Simulation summary

We ran r2SCAN on GdInO₃ (Pnma, orthorhombic) (at 300 K) and found that its phonon thermal conductivity in the a direction inside one 100 nm grain is 1.6 W/(m·K), its grain-interior phonon thermal conductivity parallel to b at 100 nm grain size is 1.6 W/(m·K) and its grain-interior phonon thermal conductivity parallel to c at 100 nm grain size is 1.5 W/(m·K). When monoclinic NbTe₂ is calculated with r2SCAN+rVV10, the per cent change in a-axis length for a unit-cell volume change of 1 per cent is 0.53, the relative change in lattice constant b (%) for a volume expansion of 1% is 0.17 and the percent expansion of the c axis for 1% volume expansion is 0.46. We ran r2SCAN + SOC on electrons in the conduction band of Zn₃(BO₃)₂ (P-1, triclinic) and found that its thermopower S with 1e+18 carriers/cm³ at 300 K is -391 uV/K, its thermopower S with 1e+19 carriers/cm³ at 300 K is -201 uV/K and its thermopower S with 1e+20 carriers/cm³ at 300 K is -62 uV/K. We ran HSE06 + SOC on electrons in the conduction band of Cu₂SiSeS₂ (Imm2, orthorhombic) and found that its highest power factor normalised by the relaxation time at 300 K is 13 ×10¹⁰ W/(m K² s), its highest power factor normalised by the relaxation time at 600 K is 36 ×10¹⁰ W/(m K² s) and its highest power factor normalised by the relaxation time at 900 K is 58 ×10¹⁰ W/(m K² s).